Computed values

With r²SCAN, we obtain for orthorhombic Mo2C (Pnnm) a reflectance (450 nm) of 53 %, a reflectance (550 nm) of 56 %, a reflectance (633 nm) of 57 % and a reflectance (650 nm) of 58 %.